Computed values

crystal & symmetry & case & method & remark & result \\
\hline
CoB & Pnma & - & DFT-LDA & - & density of states within about 0.4 eV of the Fermi energy 0.390 states/eV per atom \\
Ta$_3$AlB$_8$ (tantalum aluminum boride) & P6/mmm & chlorine atom occupying a boron lattice site (Cl$_\text{B}$) (site 1 of 2), 12.5% Cl doping & DFT (PBEsol) & doubtful: the average over energy may be far from the value at the Fermi level itself, and can even change the other way & density of states within about 0.4 eV of the Fermi energy 0.273 states/eV per atom \\
La-Cu-Al compound La$_2$CuAl$_3$ & P6$_3$/mmc & neutral copper monovacancy (V$_\text{Cu}$), 36-atom supercell & r2SCAN+SOC & - & density of states within about 0.4 eV of the Fermi energy 0.534 states/eV per atom \\
Pt-Au-In compound PtAu$_3$In$_2$ & C2/m & neutral indium monovacancy (V$_\text{In}$) (6-fold site), 36-atom supercell & r2SCAN meta-GGA & - & density of states within about 0.4 eV of the Fermi energy 0.330 states/eV per atom \\
Al2AsSb & Cm & - & MS-PBEl & - & density of states within about 0.4 eV of the Fermi energy 0.294 states/eV per atom \\
orthorhombic Cu$_2$GeSe$_3$ & - & chlorine atom occupying a selenium lattice site (Cl$_\text{Se}$) (next to 3 Cu and 1 Ge), 1 in every 15 substituted & DFT (PBEsol) & doubtful: it relaxed to a cell whose proportions differ from the given one's by over 8% & density of states within about 0.4 eV of the Fermi energy 0.279 states/eV per atom \\
Ba$_2$ZnHg$_3$Al$_2$Ge$_2$ & C2 & - & r2SCAN meta-GGA & - & density of states within about 0.4 eV of the Fermi energy 0.305 states/eV per atom; mixing energy relative to BaZn$_2$AlGe and BaHg$_2$AlGe in the Imm2 structure -17.93 meV atom⁻¹ \\
Pd3InSn2 & Cmcm & - & AM05 & - & density of states within about 0.4 eV of the Fermi energy 0.461 states/eV per atom \\